First-principles data

Within r2SCAN+U shifted to the HSE06 gap, Cd1 O10 P2 V2 (No. 14) is found to have a photon energy hν at the 1 per micron onset of direct absorption of 3.71 eV, a calculated absorption onset relative to the band gap of 0.15 eV, a photon energy hν at the 10 per micron onset of direct absorption of 5.53 eV, a direct optical absorption coefficient α at λ = 589 nm of 0.00 per μm and an ideal PCE at 0.5 μm absorber thickness (direct transitions only) of 0.6 %. In1 Pt3 Sc2 (No. 164) was studied in r²SCAN, where its formation enthalpy equals -1.12 eV/atom. Within r²SCAN, (H3O)K(HSO4)2 (P21/c) is found to have an average partial charge on potassium by Bader partitioning of 0.91 e, an average partial charge on hydrogen by Bader partitioning of 0.68 e, an average partial charge on sulfur by Bader partitioning of 4.06 e and an average partial charge on oxygen by Bader partitioning of -1.38 e. MgCo3Ga2 (P4/mmm) was studied in r²SCAN, where its formation enthalpy equals -0.06 eV/atom. Within r2SCAN+rVV10, Ho2 S6 Sm1 Tl3 (No. 12) is found to have a Tl 6s electron count per atom (filled states) of 1.9, a VBM-referenced center of mass of the occupied Tl 6s partial DOS of -4.60 eV, a Tl 6p electron count per atom (filled states) of 0.9, a Sm 5d electron count per atom (filled states) of 1.8, a Ho 5d electron count per atom (filled states) of 1.8 and a S 3p electron count per atom (filled states) of 4.7. LaMgAu4Ga2 (R-3m) was studied in r²SCAN, where its imaginary part of the interband dielectric function at 0.5 eV equals 85, its imaginary part of the interband dielectric function at 0.75 eV equals 63, its imaginary part of the interband dielectric function at 1 eV equals 53, its imaginary part of the interband dielectric function at 1.25 eV equals 35, its imaginary part of the interband dielectric function at 1.5 eV equals 21 and its imaginary part of the interband dielectric function at 2 eV equals 15. AgBiCoF6 (P-31c) was studied in r2SCAN+U, where its in-plane (ab) electron effective mass equals 1.2 m_e and its c-axis electron effective mass equals 1.7 m_e. Ce1 Ga1 Pd1 (No. 62) was studied in r²SCAN, where its net magnetization equals 0.36 Bohr magnetons per atom.